DFT results

| formula | system | theory | remark | F binding energy for a Fermi level at the top of the Si valence band, measured from interstitial F lying 7.8 Å into the Si (positive means bound) [eV] | E_bind w.r.t. interstitial F lying 7.8 Å into the Si (mid-gap Fermi energy in Si, positive for exothermic binding) [eV] | binding energy relative to interstitial F at a depth of 7.8 Å in the Si (positive if bound) with the Fermi level at the Si conduction band minimum [eV] |
|---|---|---|---|---|---|---|
| Si dangling bond (backed by two O and one Si) with added F near the interface of SiO2 on Si(110) | d_int = 1.4 Å (in a-SiO2, from interface #1) | r2SCAN meta-GGA | one site in one model; the site was built around H, so may be tight; a lower structure may be missing; not checked against measurements | 3.34 | 4.01 | 4.01 |